Simulation summary

CaAu2GaGe (space group I4mm) / r2SCAN+D3(BJ) / energy of formation: -0.5 eV per atom
ordered Ba<sub>0.5</sub>Sr<sub>0.5</sub> (space group P-6m2, No. 187) / GAM / density of states within about 0.2 eV of the Fermi level: 1.567 states/eV per atom / mean Fermi velocity: 2.247 10⁵ m/s / Drude plasma energy (mean over directions): 1.836 eV / Drude plasma energy (in the basal plane): 1.706 eV / Drude plasma energy (along c): 2.073 eV / resistivity times mean free path, ρλ (mean over directions): 36.10 10⁻¹⁶ Ω m²
Y2CoGa3 (space group Cm), on the lattice of Y2CoSn3 / PBEsol+DMFT / largest lasting moment of a d shell in the paramagnet: 0.335 μB / largest instantaneous moment of a d shell: 1.500 μB / mass enhancement of the quasiparticles: 1.238
Al<sub>2</sub>As<sub>4</sub>Ga<sub>5</sub>Sb<sub>3</sub> (space group R3m, No. 160), -1% biaxial strain parallel to (10-10) / r2SCAN meta-GGA / volume: 25 Å³ per atom
AlIn<sub>2</sub>P<sub>3</sub> (space group Imm2, No. 44) / DFT (PBEsol) / lowest optical phonon at the zone centre (negative if imaginary): 66.95 cm⁻¹ / mean lattice thermal conductivity at 300 K: 30.25 W/(m K) / mean lattice thermal conductivity at 300 K with a single isotope of each element: 30.37 W/(m K)
AgBr<sub>2</sub>Cs (space group P4/mmm, No. 123) / r2SCAN meta-GGA / density: 4.451 g/cm³ / mean distance to the nearest neighbour: 3.330 Å / mean distance from Ag to its 6 nearest neighbours: 3.343 Å / mean distance from Cs to its 6 nearest neighbours: 3.343 Å
F<sub>6</sub>SbTl (space group R-3, No. 148) / DFT (PBEsol) / elastic constant C33: 5.40 GPa / elastic constant C44: 3.42 GPa / Poisson's ratio (Hill average): 0.062 / longitudinal speed of sound in a polycrystal: 1.033 km/s / transverse speed of sound in a polycrystal: 0.706 km/s / elastic Debye temperature: 79.78 K
MgCd2ZnO4 (space group R3m), +5.4% shear strain between [0001] and [11-20] / HSE06 hybrid DFT / lowest optical phonon at the zone centre (negative if imaginary): 32.30 cm⁻¹
zinc blende MgSe, biaxially strained by +3% in the (110) plane, cell otherwise fixed / DFT-LDA / energy relative to the unstrained cell: 14.71 meV/atom / mean in-plane stress, positive in tension: 3.114 GPa
Ag<sub>5</sub>F<sub>8</sub>In (space group C2/m, No. 12) / HSE06 hybrid DFT / theoretical smallest direct gap: 2.184 eV
InMgF3 (space group Pm-3m) / AM05 / theoretical band gap: 2.9 eV
LiOSeY (space group R3m, No. 160) / SevenNet-0+D3(BJ) (machine-learned potential) (remark: doubtful: it relaxed to a cell whose proportions differ from the given one's by over 8%) / elastic constant C11: 97.66 GPa / elastic constant C12: 62.81 GPa / elastic constant C13: 38.04 GPa / elastic constant C33: 57.41 GPa / elastic constant C44: 15.13 GPa